{"formula": "Sn3ZnS2Se2", "sg": "No. 139", "xc": "LAK", "density of states within about 0.2 eV of the Fermi level [states/eV per atom]": 0.070}
{"formula": "ZrTiSeS3O2", "case": "sheet, +2% biaxial strain in its plane", "xc": "LDA", "remark": "doubtful", "electron effective mass [electron masses]": 0.64}
{"formula": "VTiTe4", "sg": "No. 10", "xc": "rVV10", "volume [Å³ per atom]": 27.2}
{"formula": "Sn2SiGe3", "sg": "No. 8", "case": "+1.5% [010] uniaxial strain", "xc": "PET-OMAD-S (machine-learned potential)", "volume [Å³ per atom]": 26.0}
{"formula": "ScAl3O6", "sg": "P-3m1", "case": "at 12 GPa", "xc": "LDA", "hole mass (harmonic mean over directions) [m_e]": 0.814}
{"formula": "Fe3Co2O5", "sg": "No. 166", "case": "-0.5% [0001] uniaxial strain", "xc": "PBEsol", "remark": "doubtful", "density of states within about 0.2 eV of the Fermi level [states/eV per atom]": 0.847, "spin polarisation near the Fermi level [%]": -86.46}
{"formula": "lithium gallate", "sg": "No. 123", "case": "+1.6% [001] uniaxial strain", "xc": "PW91", "electron effective mass [electron masses]": 0.19}
{"formula": "antifluorite Rb2Se", "sg": "Fm-3m", "xc": "LAK", "remark": "without LO-TO splitting", "highest zone-center phonon [cm⁻¹]": 106}